Computed values

Within r2SCAN+SOC, the tetragonal Sc$_{2}$HfIn(110) surface [P4/mmm, #123] (6.9 Å film) is found to have a work function of 3.79 eV. orthorhombic NbVO$_{4}$ [Pmc2$_{1}$, #26] was studied in r²SCAN, where its density equals 4.713 g/cm³, its mean distance to the nearest neighbour equals 1.950 Å, its lattice constant a equals 3.043 Å, its lattice constant b equals 4.894 Å, its lattice constant c equals 9.832 Å and its mean distance from V to its 6 nearest neighbours equals 2.019 Å. the trigonal Zr$_{2}$TaSiC$_{4}$(11-20) surface [P3m1, #156] (6.8 Å film) was studied in r²SCAN, where its electron affinity equals 3.18 eV. Phosphorus on the boron site in rhombohedral Sr$_{2}$Pt$_{6}$BSb [R-3m, #166] (1 in 4) was studied in BEEF-vdW, where its substitution energy equals 0.13 eV.